First-principles data

[HSE06 hybrid DFT] Ag5Ti2F13 in C2/m, +1.5% biaxial strain in the (001) plane, other dimensions held: calculated Eg^dir = 3.700 eV
[HSE06 hybrid DFT] LiTaO₃ in P4/mbm, No. 127: calculated Eg^dir = 4.190 eV; vs measured: LiTaO3 (R3c): smallest direct gap = 4.9 eV (298 K)
[r2SCAN meta-GGA] defect chalcopyrite ZnGa2Se4 in I-4, -2% biaxial strain in the (001) plane: calculated Eg^dir = 2.046 eV; vs measured: unstrained ZnGa2Se4 (defect chalcopyrite, I-4): band gap = 2.2 eV (298 K, approximate)
[HSE06 hybrid DFT] Na₂Se in P6₃/mmc, No. 194: calculated Eg^dir = 1.965 eV
[HSE06 hybrid DFT] Sr2ZrTiO6 in I4/m, +3% biaxial strain in the (110) plane: calculated Eg^dir = 3.889 eV
[GGA-PBEsol] Ba3Al2TiO8 in Cm, -1% biaxial strain in the (001) plane: calculated Eg^dir = 2.320 eV
[GGA-PBEsol] tetragonal GeO₂, +1.5% (110) biaxial strain: calculated Eg^dir = 0.763 eV; vs measured: unstrained GeO2 (rutile, P42/mnm): band gap = 4.68 eV
[HSE06@PBE] KAgBr₂ in P3̄m1, No. 164: calculated Eg^dir = 3.680 eV